Computed values

Mg3HgSe2Te2 (Amm2) by PET-OMat-S (machine-learned potential) => formation energy -0.82 eV per atom
PbSn2ZnTe4 (Pmm2) by TPSS (remark: doubtful: it includes the strain energy of another functional's geometry) => formation energy -0.26 eV per atom
MgAlBr6 (Fm-3m) by r2SCAN-L => formation energy -1.06 eV per atom
BaRh2Sn (R-3m) by GGA-PBEsol => formation energy -0.42 eV per atom
Zr3TiN (Pm-3m) by N12 => formation energy -0.70 eV per atom
orthorhombic SnAlTi$_6$ (Pmm2) by OFR2 (remark: doubtful: it includes the strain energy of another functional's geometry) => formation energy -0.29 eV per atom
Pb2SnHf3O9 (Cmmm) by r²SCAN => formation energy -2.76 eV per atom
orthorhombic Cu$_2$Y$_2$Ge (Cmmm) by SevenNet-0 (machine-learned potential) => formation energy -0.48 eV per atom
rhombohedral Sn$_8$Si$_7$C (R3m) by r²SCAN => formation energy 0.32 eV per atom
SiC (P-4m2) by r²SCAN => formation energy 0.56 eV per atom; vs experiment: SiC (phase not stated): formation enthalpy -15 kcal/mol (298 K)
rhombohedral ZnSnN$_2$ (zinc tin nitride) (R3m), R3m starting geometry by rVV10 (remark: doubtful: it includes the strain energy of another functional's geometry) => formation energy 0.10 eV per atom
trigonal Pb$_2$CaTe$_3$ (P$\bar{3}$m1) by GGA-PBEsol => formation energy -0.77 eV per atom
tetragonal HoAs$_2$O$_4$Cl (P4/mmm) by GGA-PBEsol => formation energy -1.79 eV per atom
trigonal Mo$_3$SnS$_2$Se$_6$ (P3m1) by rev-vdW-DF2 => formation energy -0.54 eV per atom
monoclinic C$_4$H$_{14}$I$_2$CoN$_2$O$_6$ (P2$_1$/c) by r²SCAN => formation energy -0.70 eV per atom
tetragonal VZr$_8$ (I4/mmm) by r²SCAN (remark: not the ground state; doubtful) => formation energy 0.15 eV per atom